{"compound": "MgO", "space_group": "Fm-3m", "system": "Cr on Mg's site, net spin 2 μB at charge +2 and 3 μB at charge +1", "method": "DD-r²SCAN", "remark": "such values missed their lab check", "vertical luminescence energy for conduction-band electron capture, initial defect charge +2 [eV]": 6.23, "Franck-Condon photoionization energy for hole release from charge +2 [eV]": 2.39}